[HSE06] Y2Pt2Bi (space group P4/mbm), neutral Pt-on-Y antisite, 30-atom cell, from the pure elements (remark: doubtful: it includes the strain energy of another functional's geometry): defect formation energy = 3.04 eV
[r2SCAN+rVV10] W3VTa2 (space group P4/mmm), neutral tungsten vacancy defect (14-fold site), 24-atom supercell, elemental reference states (remark: doubtful): defect formation energy = 3.72 eV
[r2SCAN] Mn2CdBr6, neutral cadmium vacancy defect in a sheet, 36-atom supercell, elemental reference states (remark: doubtful: it includes the strain energy of another functional's geometry): defect formation energy = 3.49 eV
[r2SCAN] CoPTe (space group Pmn21), neutral tellurium antisite on the phosphorus site, 24-atom supercell, elemental reference states: defect formation energy = 1.17 eV